NpO6Rb5 (C2/m, No. 12) / r2SCAN shifted to the HSE06 gap + spin-orbit coupling / refractive index at 589 nm in a direction 6° from the a axis 1.83 / refractive index along the b axis at 589 nm 1.83 / refractive index at 589 nm nearly normal to the ab plane 1.84
HoO2PmTe (P2_1/m, No. 11) / r2SCAN shifted to the HSE06 gap / n(589 nm) for E ⊥ bc 2.42 / refractive index along the b axis at 589 nm 2.48 / n (E ∥ c, λ = 589 nm) 2.60
Cs2PtBrCl5 (I4mm) / r2SCAN+rVV10 shifted to the HSE06 gap / ordinary refractive index at 589 nm 1.97 / n (E ∥ c, λ = 589 nm) 2.05
Cs2O12RhU3 (R-3m, No. 166) / r2SCAN shifted to the HSE06 gap / ordinary refractive index at 589 nm 2.34 / n (E ∥ c, λ = 589 nm) 2.20
F2MgMn2O8P2 (P-1, No. 2) / r2SCAN+U shifted to the HSE06 gap / n (λ = 589 nm, E at 58° to c) 1.67 / refractive index at 589 nm in a direction 36° from the a axis 1.82 / n(589 nm) at 36° from the b axis 1.91
BaKS4Sb (P2_1/m, No. 11) / r2SCAN+rVV10 shifted to the HSE06 gap / n (λ = 589 nm, E at 40° to c) 2.17 / refractive index at 589 nm in a direction 23° from the a axis 2.22 / refractive index along the b axis at 589 nm 2.22
C8H21Cl2NOPdS2 (P-1, No. 2) / r2SCAN+rVV10 shifted to the HSE06 gap / refractive index at 589 nm in a direction 28° from the a axis 1.71 / n (λ = 589 nm, E at 30° to c) 1.80 / principal refractive index at 589 nm approximately along b* 1.86
NH4AgMoSe4 (P1) / r2SCAN+rVV10 shifted to the HSE06 gap / principal refractive index at 589 nm approximately along b* 2.86 / refractive index at 589 nm in a direction 16° from the a axis 3.27 / n (λ = 589 nm, E at 42° to c) 3.49
Ag5F7 (P-1, No. 2) / r2SCAN shifted to the HSE06 gap / n(589 nm) at 34° from the b axis 0.80 / refractive index at 589 nm nearly normal to the ab plane 1.20 / refractive index at 589 nm in a direction 43° from the a axis 1.55
FIrSe2 (P3m1, No. 156) / r2SCAN shifted to the HSE06 gap + spin-orbit coupling / ordinary refractive index at 589 nm 4.00 / n (E ∥ c, λ = 589 nm) 2.90
Cl8Pb2PuRb (Pmmm, No. 47) / r2SCAN+rVV10 shifted to the HSE06 gap / refractive index at 589 nm for light polarized along a 1.84 / refractive index along the b axis at 589 nm 1.86 / n (E ∥ c, λ = 589 nm) 1.86
S5Sr2TeZn (Cmc2_1, No. 36) / r2SCAN shifted to the HSE06 gap / refractive index at 589 nm for light polarized along a 3.99 / refractive index along the b axis at 589 nm 3.08 / n (E ∥ c, λ = 589 nm) 3.26
Lu2MnNiO6 (P2_1/c, No. 14) / r2SCAN+U shifted to the HSE06 gap / n (λ = 589 nm, E at 16° to c) 2.40 / refractive index at 589 nm in a direction 18° from the a axis 2.42 / refractive index along the b axis at 589 nm 2.46
CrMg2O4 (C2/c, No. 15) / r2SCAN+U shifted to the HSE06 gap / refractive index at 589 nm nearly normal to the ab plane 1.96 / refractive index at 589 nm in a direction 5° from the a axis 2.19 / refractive index along the b axis at 589 nm 2.40
Hf2La2O7 (Cmc2_1, No. 36) / r2SCAN shifted to the HSE06 gap / refractive index at 589 nm for light polarized along a 2.05 / refractive index along the b axis at 589 nm 2.03 / n (E ∥ c, λ = 589 nm) 2.03
SbOF (P21/c) / r2SCAN+rVV10 shifted to the HSE06 gap / refractive index at 589 nm nearly parallel to a* 2.02 / refractive index along the b axis at 589 nm 2.10 / n (λ = 589 nm, E at 5° to c) 2.22
C9H5N3 (P2_1/c, No. 14) / r2SCAN+rVV10 shifted to the HSE06 gap / refractive index at 589 nm in a direction 30° from the a axis 1.54 / refractive index along the b axis at 589 nm 2.25 / n (λ = 589 nm, E at 32° to c) 2.34
Cl6CsIn2Ti (C2/m, No. 12) / r2SCAN+U+rVV10 shifted to the HSE06 gap / n (λ = 589 nm, E at 18° to c) 1.93 / refractive index along the b axis at 589 nm 1.95 / refractive index at 589 nm in a direction 41° from the a axis 1.98
C12H14O4S (P2_1, No. 4) / r2SCAN+rVV10 shifted to the HSE06 gap / refractive index at 589 nm in a direction 28° from the a axis 1.67 / refractive index along the b axis at 589 nm 1.69 / n (λ = 589 nm, E at 31° to c) 1.83
F6MgMoNa (P-31c, No. 163) / r2SCAN+U shifted to the HSE06 gap / ordinary refractive index at 589 nm 1.51 / n (E ∥ c, λ = 589 nm) 1.47
FO3V2 (Cmcm, No. 63) / r2SCAN+U shifted to the HSE06 gap / refractive index at 589 nm for light polarized along a 2.54 / refractive index along the b axis at 589 nm 2.40 / n (E ∥ c, λ = 589 nm) 2.47
Li2NpSe6Sn3 (C2/m, No. 12) / r2SCAN+rVV10 shifted to the HSE06 gap / n(589 nm) at 4° from the b axis 3.11 / refractive index at 589 nm in a direction 7° from the a axis 3.20 / refractive index at 589 nm nearly normal to the ab plane 3.32
La2O5PdRa (P4/mbm, No. 127) / r2SCAN shifted to the HSE06 gap / ordinary refractive index at 589 nm 2.20 / n (E ∥ c, λ = 589 nm) 2.26
Hf2O12P3Rb (R-3c, No. 167) / r2SCAN shifted to the HSE06 gap / ordinary refractive index at 589 nm 1.65 / n (E ∥ c, λ = 589 nm) 1.67